Calculated properties

At the DFT-PBEsol level, monoclinic SrCaFeN2 (space group C2/m, No. 12) ([100] axis strained uniaxially by -1.5%) (remark: doubtful) shows an electron effective mass of 3.57 electron masses. According to rVV10, C10H12N2 (space group P21/c) has an electron effective mass of 1.45 electron masses. At the HLE16 level, beta-Li3N shows an electron effective mass of 0.42 electron masses. At the vdW-DF2 level, rhombohedral NaLiGe2Cl6 (space group R3, No. 146) shows an electron effective mass of 0.99 electron masses. According to EV93, W3SSe5 (space group Cm) (remark: doubtful) has an electron effective mass of 0.57 electron masses. At the DFT-PBEsol level, stishovite (SiO2) (space group P42/mnm) shows an electron effective mass of 0.43 electron masses. Measurements on SiO2 (amorphous) find an electron mass of 0.5 m_e (film, tunnelling effective mass, thermally grown thin oxide, Fowler-Nordheim tunnelling). At the rev-vdW-DF2 level, triclinic C8H6O4S2W (space group P-1, No. 2) (at a pressure of 3 GPa) shows an electron effective mass of 3.02 electron masses. According to optPBE-vdW, CsSnSb (space group P63mc) has an electron effective mass of 0.65 electron masses. According to DFT-r2SCAN, a 2D sheet of BiSb3SeTe5 (uniaxial ΔL/L0 = +4% along the in-plane direction orthogonal to a shortest lattice vector) has an electron effective mass of 0.13 electron masses. According to DFT-r2SCAN, tetragonal YScGa2N4 (space group I-4m2, No. 119) has an electron effective mass of 0.50 electron masses. According to r²SCAN+rVV10, orthorhombic CO2 (space group Pnma, No. 62) has an electron effective mass of 0.73 electron masses. According to DFT-r2SCAN, brannerite-type ZnV2O6 has an electron effective mass of 1.69 electron masses. At the GFN1-xTB (tight binding) level, GeSi4C5 (space group Cm) shows an electron effective mass of 0.41 electron masses. According to DFT-r2SCAN, trigonal Yb2O2S (space group P-3m1, No. 164) (at a pressure of 3 GPa) has an electron effective mass of 0.65 electron masses. At the r²SCAN+rVV10 level, monoclinic CsKGe2H6 (space group Pm, No. 6) shows an electron effective mass of 0.67 electron masses. At the rev-vdW-DF2 level, rhombohedral SiCl3 (space group R-3, No. 148) (biaxial ε∥ = -2.4%, (0001) plane) shows an electron effective mass of 1.37 electron masses. At the DFT (LDA) level, monoclinic Te2O2SeS (space group Pm, No. 6) (biaxial ε∥ = -1%, (001) plane) shows an electron effective mass of 0.27 electron masses. According to r²SCAN+D3(BJ), orthorhombic VNO2Cl6 (space group Cmmm, No. 65) (remark: doubtful) has an electron effective mass of 4.63 electron masses. According to WC, monoclinic B2SbAs (space group Cm, No. 8) ([100] axis strained uniaxially by +3%) has an electron effective mass of 0.28 electron masses. At the HISS level, C20H20S2 (space group P-1) shows an electron effective mass of 2.13 electron masses. According to DFT (LDA), triclinic C5H5NTe3 (space group P-1, No. 2) (remark: doubtful: the gap is so narrow that the bands may be inverted) has an electron effective mass of 0.96 electron masses. At the DFT-HSE06 level, ZnMg5Se4Te2 (space group P3m1) shows an electron effective mass of 0.21 electron masses. According to DFT (LDA), hexagonal Ga2CuAgO4 (space group P-6m2, No. 187) has an electron effective mass of 0.42 electron masses. According to DFT-r2SCAN, trigonal BeCdHgSe3 (space group P3m1, No. 156) (biaxial ε∥ = -1%, (0001) plane) has an electron effective mass of 0.09 electron masses. At the rVV10 level, triclinic PPbF7 (space group P-1, No. 2) shows an electron effective mass of 1.14 electron masses. According to DFT-PBEsol, α-CdP2 (biaxial ε∥ = +1%, (100) plane) has an electron effective mass of 0.52 electron masses. According to SCAN+rVV10, trigonal KNaMnCl6 (space group P312, No. 149) (remark: doubtful) has an electron effective mass of 3.63 electron masses. According to DFT-PBEsol, cubic Cs6TeSO8F2 (space group F-43m, No. 216) (biaxial ε∥ = +3%, (111) plane) has an electron effective mass of 0.90 electron masses. At the AK13 level, InGa2Al3As6 (space group P3m1) (+1.6% uniaxial strain along [11-20]) shows an electron effective mass of 0.21 electron masses. At the optB88-vdW level, Na4CdAs2 (space group R-3m) (-1.2% biaxial strain in the (0001) plane) (remark: doubtful: the differences between the cells may be largely numerical noise or rounding) shows an electron effective mass of 0.14 electron masses. At the BLYP level, trigonal Ba3As2S8 (space group P-3m1, No. 164) (biaxial ε∥ = +0.75%, (0001) plane) shows an electron effective mass of 0.41 electron masses. According to DFT-r2SCAN, tetragonal CaAl2Te4 (space group I422, No. 97) (biaxial ε∥ = +1%, (110) plane) has an electron effective mass of 0.31 electron masses.